Calculated properties

GaCBr in P-3m1 was studied in rev-vdW-DF2, where its formation energy equals -0.05 eV per atom.
Within PET-OMat-S (machine-learned potential), SrZrSi$_2$ in Amm2, #38 is found to have a bulk modulus of 53 GPa.